Calculated properties

Task: estimate the r2SCAN result for LuScCu$_2$O$_2$Se$_2$ (P4mm, no. 99) (uniaxial [110] strain of -3%).
Answer: mean transverse strain 0.948 %

Q: What does PBE give for Tb$_3$VB$_5$C$_2$ (Cmcm, no. 63)?
A: The lattice constant a is 3.545 Å, the lattice constant b is 15.30 Å and the lattice constant c is 9.271 Å.

Task: estimate the LDA result for IrCo$_3$Ni$_2$ intermetallic (Amm2, no. 38) (remark: doubtful: it includes the strain energy of another functional's geometry).
Answer: formation energy 0.1 eV per atom

Task: estimate the HSE06 result for Cu$_2$CdGeTe$_4$ (I$\bar{4}$, no. 82).
Answer: theoretical smallest direct gap 0.551 eV

Task: estimate the r2SCAN result for KTlCdSnS4 (I222).
Answer: mean electron effective mass 0.62 electron masses

Task: estimate the MS2 result for cubic Pb2ScNbO6 (Fm-3m).
Answer: hole mass (harmonic mean over directions) 0.459 m_e

Q: What does rev-vdW-DF2 give for ScSb$_3$Se$_4$Te$_2$ (Cm, no. 8) (uniaxial [010] strain of -3%)?
A: The hole mass (harmonic mean over directions) is 0.360 m_e, the energy relative to the unstrained cell is 5.475 meV/atom and the uniaxial stress, positive in tension is -2.049 GPa.

Task: estimate the r2SCAN result for the lead tin zinc sulfide Pb$_2$SnZnS$_4$ (Pm, no. 6).
Answer: mean electron effective mass 0.52 electron masses

Task: estimate the AM05 result for the magnesium lead sulfide MgPbS$_2$ (Pmc2$_1$, no. 26).
Answer: formation energy -0.9 eV per atom

Q: What does r2SCAN give for 9R-barium germanate?
A: The elastic Debye temperature is 475.4 K.

Q: What does PBEsol give for Sr3MoO6 (C2/m) (-2.25% uniaxial strain along [010])?
A: The volume is 14 Å³ per atom.

Task: estimate the optB88-vdW result for the cesium gold hydride Cs$_2$AuH$_5$ (I4mm, no. 107) ((001) biaxial strain, ε = -3%).
Answer: volume 22 Å³ per atom

Task: estimate the HSE06 result for Hg3Zn5S6Te2 (P3m1).
Answer: mean electron effective mass 0.13 electron masses

Q: What does LDA give for the cesium mercury tin sulfide Cs$_2$HgSnS$_4$ (C2, no. 5)?
A: The mean electron effective mass is 0.34 electron masses.

Q: What does HSE06 give for the hafnium zirconium molybdenum oxide HfZrMo$_4$O$_{16}$ (C2/m, no. 12) (uniaxial [100] strain of +3%)?
A: The theoretical band gap is 4.4 eV.

Task: estimate the WC result for RuIn$_3$ intermetallic (P4$_2$/mnm, no. 136) (remark: doubtful: it includes the strain energy of another functional's geometry).
Answer: formation energy -0.2 eV per atom